Calculated properties

r2SCAN ΔSCF on r2SCAN+rVV10 geometries run on monoclinic HfO2(-111) hydroxylated to 2.3 bridged and 2.3 terminal OH groups/nm², surface Hf atom (bonded to 6 O, and to O of the adsorbate; 1.7 Å below the adsorbate-free surface's top heavy atom) beside the adsorbed product of the step O-H* + O-Hf(OtBu)3* → (O)2Hf(OtBu)2* + tBuOH (earlier: Hf(OtBu)4 binds at O-H and loses OtBu as tBuOH), adsorbed at a surface density of 0.76 × 10¹⁴ per cm² (remark: its lab check passed, but had no case like this; the product may have lower forms; less sure for a transition metal in a compound) finished: Hf 4f7/2 binding energy shift relative to the substrate peak = 0.26 eV, initial-state part of BE(Hf 4f7/2) − BE(substrate Hf 4f7/2) = 0.26 eV, final-state (screening) contribution to the Hf 4f7/2 binding energy shift from the substrate line = 0.00 eV
r²SCAN run on amorphous Ga-Zn mixed oxide with a molar Ga-to-Zn ratio of 5:1, O atom (bonded to 4 Ga; 3.81 Å from the defect) at an O vacancy holding one H (charge +1; as H on metal; the missing O was bonded to 3 Ga; nearest metals Ga at 1.9 Å, Ga at 2.0 Å, Ga at 2.1 Å, Ga at 3.0 Å and Ga at 3.5 Å) (remark: such values missed their lab check; a learned potential made the glass) finished: ¹⁷O NMR quadrupolar coupling parameter C_Q = 1.81 MHz, quadrupole asymmetry parameter η = 0.79
detailed balance with unit sticking on rev-vdW-DF2 run on Al(CH3)2Cl adsorbed on Al/Cu-terminated θ-CuAl2(101) (remark: this method missed its lab check on binding energies) finished: log10(k_des/s⁻¹) at 200 °C = 4.3, log10(k_des/s⁻¹) at 300 °C = 6.4, log10(k_des/s⁻¹) at 400 °C = 7.9
PBE0-D3(BJ)/SMD//B3LYP-D4 run on Si-Ge bond breaking by NH2O⁻(aq) in SiGe modeled as a SiH(GeH3)(OH)-GeH3 cluster, plus 3 explicit H2O, etchant conc. 1 M, proceeding associatively (remark: this method missed its lab check) finished: ΔG of the reactant complex vs. separated reactants (25 °C) = -26.3 kJ mol⁻¹, Gibbs free energy of the first transition state (Si-O bond formation and H transfer) relative to the separated reactants at 25 °C = 16.5 kJ mol⁻¹, ΔG(INT1, adduct) at 25 °C relative to separated reactants = -7.9 kJ mol⁻¹, free energy of the second transition state (Si–Ge bond breaking) relative to the isolated reactants at 25 °C = 0.7 kJ mol⁻¹, Gibbs free energy change at 25 °C from the separated reactants to the second intermediate, with the bond broken and a new group bonded to the central atom = -17.0 kJ mol⁻¹, TS3 free energy referenced to the free reactants (H transfer, 25 °C) = -9.2 kJ mol⁻¹
r2SCAN molecular dynamics run on initially clean W(110) with 28.3 H atoms added per nm², recoil ejection of WH from the surface, W at z_top − 1.73 Å (z_top = highest atom), WH kicked as one unit along the outward normal, bonded to the surface via 10 W-W and 4 W-H, A = 0.85 nm², T = 0 K, 11.28 eV recoil, single trajectory finished: outgoing polar angle θ_out of WH4 at the point of escape = 46 degrees, surface-parallel component of the WH4 translational energy at escape = 0.32 eV, internal kinetic energy E_kin,int of WH4 on clearing the surface = 0.40 eV, slab kinetic energy at the moment of WH4 escape = 2.05 eV, max atomic displacement (slab atoms, at the time of WH4 escape) = 3.20 Å
optB88-vdW//rev-vdW-DF2 run on dissociation of adsorbed Si2H6 into SiH3SiH2* and H* on the Ru/Si-terminated (110) surface of CsCl-type RuSi at an extra Si precoverage of 14.4 nm⁻², lateral cell area: 0.97 nm² (remark: the same calculation in rev-vdW-DF2 missed its lab check on clean surfaces' barriers) finished: activation barrier relative to the adsorbed reactant = 0.71 eV, transition-state energy relative to the gas-phase reactant = 0.25 eV
ωB97M-V/SMD//B3LYP-D4 run on aqueous cleavage of the Si-C bond of Si(OH)2-CH2 in the ring Si(OH)2CH2(SiH2CH2) (a cluster model of SiC or SiCO) by HF, plus 3 explicit H2O, etchant conc. 1 M, proceeding associatively (remark: this method missed its lab check) finished: ΔE_elec of the reactant complex vs. separated reactants = -30.9 kJ mol⁻¹, electronic energy of TS1 (Si–F bond formation and H transfer) relative to the separated reactants = 6.7 kJ mol⁻¹, ΔE_elec of the intermediate (adduct) vs. separated reactants = -8.3 kJ mol⁻¹, ΔE‡_elec (separated reactants → TS2, Si–C bond rupture, 2 × H transfer) = 35.3 kJ mol⁻¹, electronic energy of the product complex relative to the isolated reactants = -228.0 kJ mol⁻¹
ωB97M-V//ωB97X-D3(BJ) run on the gas-phase protolysis WO2ClF + HF → WO2F2 + HCl (remark: this method missed its lab check on activation energies) finished: enthalpy of the singlet transition state relative to the separated reactants at 298 K = 27.8 kJ mol⁻¹
r²SCAN run on amorphous In-Ga-Zn oxide (In:Ga:Zn = 2:3:1), Ga atom (bonded to 4 O; to 5 O without the defect; 2.20 Å from the defect) at an O vacancy (charge +2; the missing O was bonded to 2 In and 2 Ga; nearest metals Ga at 2.2 Å, In at 2.4 Å, In at 2.5 Å, Ga at 3.0 Å and Ga at 3.3 Å) (remark: not checked against measurements; a learned potential made the glass; without the cell's charged background, about 0.2 eV higher per unit of positive charge; with the core hole its sign may differ) finished: initial-state ΔBE(Ga 1s) vs. the Ga mean in the defect-free film = 0.29 eV, Ga 1s binding energy shift in the initial-state approximation, relative to the same atom without the defect = 0.07 eV
rev-vdW-DF2 run on 4-layer InSe with AbbA CaaC AbbA BccB stacking, registry given bottom first, anions in caps (remark: not checked against measurements; sensitive to the choice of valence shells) finished: layer-layer binding energy per vdW interface = 15.86 meV Å⁻²
RPBE//rev-vdW-DF2 run on NH2NH* on Ru(0001) bearing 1.3 pre-adsorbed 1,3-cyclohexadiene (chd) molecules per nm², 1.59 nm² cell, chd: 1,3-cyclohexadiene (remark: the same calculation in rev-vdW-DF2 missed its lab check on clean surfaces; the search may have missed a lower arrangement of the layer; the clean surface's cell may differ in width) finished: adsorption energy difference from the bare surface (positive if weaker) = 0.23 eV
HSE06 run on near-interfacial B_i defect in an a-Al2O3/a-InGaZn4O7 stack, within amorphous InGaZn4O7, 1.2 Å off interface 1, attached to 3 O in charge state q = +3, to 3 O in charge state q = +1 (remark: one site in one model; one charge is only metastable; the glass itself may hold the carrier; includes a wider rearrangement of the stack; not converged with the cell's size; its depth differs with its charge; this method missed its lab check; includes rebonding) finished: mass-weighted distortion ΔQ (+3/+1) = 32.0 amu^½ Å
r2SCAN+rVV10 run on OH-terminated α-cristobalite SiO2(101) with 4.9 single Si-OH groups per nm², loss peak (mostly the O-H stretch of OH bonded to Si and Y) in the infrared difference spectrum (after less before, reacting groups only, field normal to the surface, 20 cm-1 line width) of the step Y-O-H* + HfCl4 → Y-O-HfCl3* + HCl (earlier: YCp3 binds at O-H and loses Cp as CpH, then H2O replaces the grafted group's Cp with OH, releasing CpH (twice)), A_cell = 1.6 nm² (remark: such values missed their lab check in r2SCAN+rVV10; one OH had gained or lost an atom beforehand, which the equation doesn't show; noisy force constants; the product may have lower forms) finished: ν̃_harm = 3830 cm⁻¹
DD-PBE0 on HSE06 geometries run on sinoite (disilicon dinitride oxide), Mn-for-Si substitution, charge +1, spin 1, about C1 symmetry, nucleus: Si with 1 O at 1.61 Å and 3 N at 1.71 to 1.76 Å, 3.12 Å from the atom with the most spin (remark: the isotropic part lacks core polarization) finished: isotropic hyperfine interaction with the ²⁹Si nucleus = -6.64 MHz, silicon-29 dipolar hyperfine coupling constant (A∥ − A_iso)/2 = -0.91 MHz
HSE06 run on interstitial H in amorphous In-Sn-Zn oxide (In:Sn:Zn = 3:1:2), mean over samples, Fermi level at the conduction band minimum, against ½H2 (remark: a learned potential made the glass; not checked against measurements) finished: E_form (q = +1, most stable site) = -1.33 eV, formation energy at the most stable site in charge state -1 (hydride only at charge -1) = 1.11 eV
RPBE//r2SCAN+rVV10 run on (001) surface of SnF4, ligand transfer F* + BCl3 → Cl* + BFCl2, which hands Cl to a top Sn atom (originally bonded to 6 F; already with 1 Cl in place of as many F), A = 1.65 nm² per surface cell (remark: r2SCAN+rVV10 missed its lab check on barriers) finished: activation barrier relative to the adsorbed state = 0.98 eV, transition-state energy relative to the separated reactants = 1.22 eV, transition-state energy relative to the adsorbed products = 0.40 eV
rev-vdW-DF2//r2SCAN+rVV10 run on tetragonal SrTiO3(001) exposing a bare SrO surface plane, etch step SOCl2(g) → Cl (on 4 Sr) + SOCl (on 1 O and 3 Sr), with the surface's Ti-O, Sr-O, Sr-O and Sr-O parted (SOCl2 breaking its S-Cl bond), A = 1.21 nm² per surface cell (remark: not checked against measurements) finished: E(product) − E(separated reactants) = -4.61 eV
rev-vdW-DF2 run on sublimation La2(C5H4Me)4(OiPr)2(s) → La2(C5H4Me)4(OiPr)2(g), molecular solid, P21/c, 2 f.u. per primitive cell, assumed isostructural with the yttrium analogue (remark: this method missed its lab check on differences between like compounds; this functional's sublimation energies depend on the pseudopotentials) finished: static-lattice sublimation energy = 173.2 kJ mol⁻¹, estimated sublimation enthalpy ΔH_sub at 298 K (static ΔE_sub − 2RT) = 168.3 kJ mol⁻¹, rigid-molecule static sublimation energy (in-crystal molecular geometry) = 178.7 kJ mol⁻¹, molecular relaxation energy (gas-phase minimum minus isolated molecule at its crystal geometry) = -5.4 kJ mol⁻¹
r2SCAN+rVV10 run on HfAl2O5 (amorphous), reaction Hf-O + H2 → Hf-H + H-O of one molecule with one Hf-O bond, at one 2.07 Å bond picked for a low product, with the attacked Hf bonded to 7 O, and the leaving O to 2 Al and 1 Hf at angles of 103° and 104° to the bond, in the product (remark: a learned potential made the glass; other bonds change too; the attacked bond doesn't fully break) finished: Bader atomic charge Q of the attacked hafnium centre = 2.55 e, Bader charge q(O) of the leaving atom = -1.42 e, q_Bader(attacking H of the molecule) = -0.62 e, transferred-H Bader charge = 0.65 e
scalar-relativistic Hartree-Fock run on isolated Re⁰–Tl⁰ atom pair, lowest-energy electronic solution found, vs. two non-interacting atoms (remark: not checked against measurements) finished: interaction energy at a separation of 0.45 Å = 7981.5 eV, interaction energy at a separation of 0.5 Å = 5545.5 eV, interaction energy at a separation of 0.6 Å = 2860.0 eV, interaction energy at a separation of 0.7 Å = 1594.5 eV, interaction energy at a separation of 0.8 Å = 929.6 eV, interaction energy at a separation of 0.9 Å = 561.2 eV
transition-state theory on r2SCAN+rVV10 run on a single Zn adatom at a close-packed step of Cu(100) (remark: this method missed its lab check on barriers) finished: hopping rate per path for step descent at 25 °C = 18000 s⁻¹, hopping rate per path for step descent at 100 °C = 900000 s⁻¹, hopping rate per path for step descent at 250 °C = 7.7e+07 s⁻¹, hopping rate per path for step descent at 400 °C = 9e+08 s⁻¹
HSE06-D3(BJ)//r2SCAN+rVV10 with a CCSD(T) cluster correction run on H-Si(110) surface with each top Si atom singly terminated, etch step (*Si)(*SiH)2Si• + SF4(g) → (*Si)(*SiH)2SiF + SF3(g) (the dangling bond taking F from SF4), 1.25 nm² slab model (remark: not checked against measurements; a structure isn't fully relaxed) finished: reaction energy from separated reactants to separated products = -1.69 eV
TASK run on interstitial O near the interface of amorphous Al2O3 on amorphous In3GaZn2O8, 2.3 Å into the amorphous Al2O3 from interface 1, bonded to 2 O at charge +2, bonded to 1 Al + 1 In + 1 Zn at charge -2 (remark: one site in one model; a metastable level in HSE06; the glass itself may hold the carrier; the defect moves or rebonds away from this site; its depth differs with its charge; the same calculation in HSE06 missed its lab check) finished: (0/-1) charge transition level above the VBM of amorphous In3GaZn2O8 = 0.45 eV
optB88-vdW//rev-vdW-DF2 run on surface reaction Al(CH2CHCH2)(C2H5)2_ads → Al(C2H5)2_ads + CH2CHCH2_ads on Ni2Al3(10-11), Al termination (remark: the same calculation in rev-vdW-DF2 missed its lab check) finished: activation barrier relative to the adsorbed reactant = 0.03 eV, transition-state energy relative to the gas-phase reactant = -2.37 eV